First-principles data

PBEsol ΔSCF on r²SCAN+rVV10 geometries run on hydroxylated (-111) surface of monoclinic HfO₂ with 2.3 terminal and 2.3 bridging OH groups per nm², F atom (bonded to C) of intact adsorbed CF2, areal coverage of 0.76 per square nanometer (remark: not checked against measurements; at best metastable, as a reacted form is lower; a bond of the surface opens) finished: ΔBE(F 1s) vs. F bonded to C in CF₂(g) = -4.23 eV
r²SCAN ΔSCF on r²SCAN+rVV10 geometries run on bare β-Si₃N₄ (0001) surface, F atom (bonded to Si of the surface; one of 3 alike) of reacted octafluorocyclobutane (split into C4F5 (on N and Si) and 3 × F (on Si)), areal coverage of 0.67 per square nanometer (remark: not checked against measurements; the surface is metastable, as it has a lower form; other products may be lower) finished: ΔBE(F 1s) vs. F bonded to C in C₄F₈(g) = -3.32 eV, initial-state component of the F 1s binding energy shift with respect to F bound to C in gaseous C₄F₈ = -1.56 eV, F 1s core-level shift minus its initial-state part, relative to F bonded to C in gas-phase C₄F₈ = -1.76 eV
PBEsol ΔSCF on r²SCAN+rVV10 geometries run on clean monoclinic ZrO₂(-111) slab, F atom (bonded to C; F-C 1.31 Å; one of 2 alike) of intact adsorbed hexafluorobutadiene, areal coverage of 0.75 per square nanometer (remark: not checked against measurements; at best metastable, as a reacted form is lower) finished: core-level F 1s binding-energy shift relative to F bonded to C in gaseous C₄F₆, F-C 1.31 Å = -1.48 eV